Simulation summary

r²SCAN+rVV10 predicts that an unsupported (001) nanosheet comprising 6 cationic layers of t-HfO2 (P42/nmc) (Miller indices refer to a 3.6 × 3.6 × 5.2 Å cell, 1×2 supercell, clean surfaces) (remark: this method missed its lab check; it may have no barrier to the lower form; only metastable) has a cation interlayer relaxation Δd_1,2 vs. bulk (counted from the surface inward, top and bottom averaged) of 1.8 %, a cation interlayer relaxation Δd_2,3 vs. bulk (counted from the surface inward, top and bottom averaged) of 1.0 % and a cation interlayer relaxation Δd_3,4 vs. bulk (counted from the surface inward, top and bottom averaged) of 0.7 %.
PBEsol on r²SCAN geometries gives Li migration by the vacancy mechanism in CuAl2 in I4/mcm (on Al's site, paired with a vacancy of Al, rich limits set by the pure elements or spontaneous vacancies, ignoring other compounds) (remark: the same calculation in r2SCAN missed its lab check; an upper bound; diffusion in real samples may be far faster) a Q with thermal equilibrium vacancies (Cu-rich limit) of 1.71 eV and a Q with thermal equilibrium vacancies (Al-rich limit) of 1.97 eV.
CCSD(T)//PBE0-D3(BJ) gives the gas-phase reaction BBr3 + H2O → BBr2(OH) + HBr an enthalpy of reaction at 298 K of -65.0 kJ/mol.
ωB97X-D3(BJ) gives gaseous WF5(NHMe)⁻ (doublet, anion of: pentafluoro(methylamido)tungsten) a largest F–W–N bond angle of 178 degrees.
r²SCAN+rVV10 on rescaled rev-vdW-DF2 geometries gives out-diffusion of carbon at the (110) face of tantalum (C_sub → C_ads at 1.6 atoms nm⁻², minimum-energy sites, subsurface site taken within the first 2.15 Å) an overall ΔE‡ (no ZPE correction) of 1.30 eV.
r²SCAN-D4//PBE0-D3(BJ) predicts that the gas-phase reaction As(CF3)3 → As(CF3)2 + CF3 has a BDE at 298 K of 238.7 kJ/mol.
r²SCAN+rVV10 predicts that an O atom (in ClMoO2; bonded to Mo, and to In of the surface; one of 2 alike) of the adsorbed product of the step O-H* + MoO2Cl2 → O-MoO2Cl* + HCl on hydroxylated bixbyite In2O3(111), with 3.4 bridging OH per nm² (coverage 0.56 per nm²) (remark: the product may have lower forms) has a length of the O–Mo bond of 1.73 Å, a length of the O-In bond to the substrate of 2.32 Å and a height relative to the topmost heavy atom of the surface before adsorption of 0.6 Å.
HSE06 on r²SCAN geometries predicts that β-Ga2O3 (space group C2/m) doped with 1.6×10²¹ cm⁻³ H (2.78% substitution on the O sublattice) (r2SCAN cell dimensions of the dopant-free crystal, periodic neutral dopants, site 3-fold coordinated by Ga (1 of these tetrahedral), local point group m, spin-orbit effects excluded) (remark: this method missed its lab check; another form is close in energy, and other methods may prefer it) has a rigid-band blue shift of the absorption edge of the undoped host at the same electron density of 1.395 eV, a m*e,opt of the undoped host in the RBA at matched carrier density of 0.466 m_0 and a bare plasma energy for the same number of electrons in the rigid bands of the undoped host of 2.17 eV.